C4 Hf4 N1 Nb1 (I4/m); DFT-r2SCAN; formation energy per atom: -1.17 eV atom⁻¹
Ga1 Li1 O2 (Pnma); r2SCAN+rVV10; formation energy per atom: -2.19 eV atom⁻¹
Cs1 In1 Sn4 Ti3 (P6/mmm); r2SCAN+rVV10; formation energy per atom: -0.24 eV atom⁻¹
C12 Hf5 Ta3 W4 (C2/m); DFT-r2SCAN; formation energy per atom: -0.66 eV atom⁻¹
Ca3 In2 O12 Si3 (Ia3̄d); DFT-r2SCAN; formation energy per atom: -2.94 eV atom⁻¹
Li2Mn2O7 (C2/c); r2SCAN+rVV10; formation energy per atom: -1.61 eV atom⁻¹
Cs3Cu8Sb4 (C2/m); vdW-DF3-opt2; formation energy per atom: -0.13 eV atom⁻¹
tetragonal chalcocite (Cu₂S); DFT-r2SCAN; formation energy per atom: -0.20 eV atom⁻¹; vs measured: Cu2S (P21/c): formation enthalpy -19 kcal/mol, or -0.275 eV/atom (crystalline, from alpha sulfur)